Calculated properties

ZrTiCu (space group P4/nmm) / MACE-MPA-0 (machine-learned potential) / bulk modulus: 102 GPa
In8P4As3Sb (space group P3m1) / DFT-HSE06 / volume: 27.8 Å³/atom
ordered AgAlSe1.5Te0.5 (space group C2) / DD-r²SCANH / calculated band gap: 2.55 eV
AgPt2Si (space group C2/m) / DFT-r2SCAN / formation energy: -0.30 eV/atom